Calculated properties

formula & space group & system & method & remark & result \\
\hline
CH3CHOH coadsorbed with acac on Mo(110) (acac preadsorbed at 2.3 nm⁻²) & - & 1.75 nm² cell, acac: acetylacetonate & optB88-vdW//rev-vdW-DF2 & the same calculation in rev-vdW-DF2 missed its lab check on clean surfaces; the layer has a lower arrangement that the search missed; the clean surface's cell may differ in width & change in adsorption energy relative to the clean surface (positive = weaker binding) 0.55 eV \\
Li-Ta co-doped h-BN-like GaN (16.7% Li, 16.7% Ta of cation sites), constrained to be planar & - & zero stress, one Ga32Li8Ta8N48 special quasirandom structure (SQS) & PBEsol & not checked against measurements & a-axis length 3.389 Å; cell parameter c 4.570 Å \\
clean rutile TiO2(110) & - & C atom (in C2H6N; bonded to 3 H and N; one of 2 alike) of reacted Hf(NMe2)4 (split into C6H18HfN3 (on O and Ti) and C2H6N (on Ti)), surface coverage 0.87 nm⁻² & HSE06 ΔSCF on r²SCAN+rVV10 geometries & its lab check passed, but had no case like this; other products may be lower & BE(C 1s) relative to E_vac of the surface prior to adsorption (single-line experimental calibration) 291.24 eV \\
reaction Ir(CH2CHCHCH2)(Cp)* + H* → Ir(CH2CHCHCH2)* + CpH* on Ir(100) & - & - & harmonic transition-state theory on optB88-vdW//rev-vdW-DF2 & the same calculation in rev-vdW-DF2 missed its lab check on barriers; the path may rise further; only an estimate, as no saddle converged & lg(kf/s⁻¹) at 200 °C, site-normalised, unit coverages 4.6; lg(kf/s⁻¹) at 300 °C, site-normalised, unit coverages 5.9; lg(kf/s⁻¹) at 400 °C, site-normalised, unit coverages 6.9; lg(k_rev/s⁻¹) at 300 °C, site-normalised, unit coverages -23.8 \\
h-BN & P6_3/mmc, #194 & point defect N_B, N↑ − N↓ equivalent to 1 μB at q = +1 and 0 μB at q = 0 & DD-r²SCAN & other motions may carry the capture; such barriers missed their lab check, and real ones can be far lower & Marcus barrier for electron capture in charge state +1 2.34 eV \\
β-Ga2O3 (C2/m) with As on 1.67% of the Ga sites (6.3×10²⁰ cm⁻³) & - & periodic array of neutral dopants, site beside 6 O, at the undoped r2SCAN lattice, site symmetry m, no spin-orbit coupling & r2SCAN & not checked against measurements; another form is close in energy, and other methods may prefer it & electron–dopant scattering potential (rms matrix element × cell volume) for states 0.56 Å⁻¹ apart and 0.92 eV from the band edge 120 eV Å³ \\
amorphous-phase WO3 & - & reaction W-O + HF → W-F + H-O of one molecule with one W-O bond, typical W–O bond (1.69 Å) whose attacked W has 6 O neighbours and whose leaving O has 1 W neighbours & PBE0-D3(BJ) on r²SCAN+rVV10 geometries & a learned potential made the glass; its cells are open ones, with large voids & calculated Γ-point band gap of the cell before the molecule is introduced 4.34 eV; calculated HOMO–LUMO gap of the reactant-complex cell at Γ 4.34 eV \\
SiCl3 adsorbed on Si-terminated Mo3Si(110) precovered with 8.9 O per nm² & - & cell cross-section 1.35 nm^2 & rev-vdW-DF2 & the layer has a lower arrangement that the search missed & nearest-neighbor distance from adsorbate Si to surface Si 2.38 Å; maximum Cl-Si bond length within the adsorbate 2.08 Å \\
O-doped 2H-MoSe2 (P63/mmc) with 2.08% of Se sites substituted (6.7×10²⁰ cm⁻³) & - & bulk layered host at its undoped r2SCAN+rVV10 lattice constants, regularly spaced neutral dopants, without spin-orbit effects & HSE06 on r²SCAN+rVV10 geometries & not checked against measurements & energy of the conduction valley at 0.25 of the way from K to H relative to the band edge in the undoped host 0.171 eV; change in the conduction valley energy at 0.25 of the K→H path relative to the band edge due to doping -0.079 eV; energy separation of the K valence valley below the VBM in the pristine host 0.272 eV; change on doping in the depth of the valence valley at K below the valence band edge 0.061 eV \\
acetic acid-induced Si–O scission in Si(OSiH3)2F-OSiH3 (a cluster mimicking SiO2) in aqueous medium & - & plus 3 explicit H2O, etchant conc. 1 M, proceeding associatively on a path other than the lowest found & PBE0-D3(BJ)/SMD//B3LYP-D4 & this method missed its lab check & Δ‡G at 25 °C (greatest increase from the reactants or any preceding local minimum) 84.5 kJ mol⁻¹ \\
proton dissociation step [Ti(NH3)(H2O)5]^3+ <=> [Ti(NH3)(OH)(H2O)4]^2+ + H^+ in water & - & - & ωB97M-V/SMD//B3LYP-D4 with 12 explicit outer waters & this method missed its lab check; the method's mean absolute error on like measurements is 1.6 log units & dissociation constant (pKa, 25 °C) -0.8; standard-state reaction Gibbs free energy (25 °C) -4.8 kJ mol⁻¹ \\
α-cristobalite SiO2(101) with 4.9 NH2 per nm² & - & etch step (*O)3Si(OH) + H2O(g) → (*O)2Si(OH)2 + *OH (H2O breaking the Si-O back bond, with a neighbouring group of the surface as the proton's relay), 1.63 nm² cell & HSE06-D3(BJ)//r²SCAN+rVV10 & r2SCAN+rVV10 missed its lab check on barriers; a higher saddle may lie on the way; the surface is metastable, as it has a lower form & reaction barrier measured from the adsorbed initial state 1.84 eV; transition-state energy minus the sum of the isolated reactant energies 1.30 eV; reverse barrier 1.25 eV \\
Ru(10-10) with its terrace covered by 1.1 Cl per nm² & - & etch step *RuCl3 + *Cl → RuCl4(g) (the Ru is an adatom, and takes Cl from the terrace), 0.92 nm^2 surface supercell & rev-vdW-DF2//r²SCAN+rVV10 & not checked against measurements; a structure isn't fully relaxed; its electronic state is in doubt; r2SCAN+rVV10's magnetism here may be an artefact; the open-shell product is less sure & Ea,overall (largest rise from any state to a later one, incl. desorption) 8.19 eV \\
amorphous oxide of In and Zn in the atomic ratio 1:2 & - & O atom (bonded to 1 In and 2 Zn; 2.61 Å from the defect) at interstitial H (charge -1; as H on metal; nearest metals Zn at 1.6 Å, In at 2.2 Å, Zn at 2.4 Å, Zn at 3.1 Å and In at 3.3 Å) & LAK on r²SCAN geometries & such values missed their lab check; a learned potential made the glass; usually not the lowest form at this charge & ¹⁷O quadrupole coupling C_Q (eQV_zz/h) 3.58 MHz \\
gaseous La(tBu)Cl2 & - & name: (tert-butyl)dichlorolanthanum & binary-encounter-Bethe (BEB) theory on G0W0 levels//ωB97X-D3(BJ) & not checked against measurements & 50 eV total electron ionisation (EI) cross-section 24.2 Å²; 70 eV total electron ionisation (EI) cross-section 25.1 Å²; 100 eV total electron ionisation (EI) cross-section 23.9 Å²; 200 eV total electron ionisation (EI) cross-section 18.4 Å²; 500 eV total electron ionisation (EI) cross-section 10.5 Å²; 1000 eV total electron ionisation (EI) cross-section 6.30 Å² \\
hexagonal La2O3 & P-3m1 & Co on La's site, net spin 5 μB at charge +1 and 4 μB at charge 0 & DD-r²SCAN + one-dimensional multiphonon theory with HSE06 coupling & the host also self-traps holes; such values missed their lab check badly, and real capture can be far faster & hole-capture cross section of the 0 charge state at 300 K, direct multiphonon process 3.5e-15 cm² \\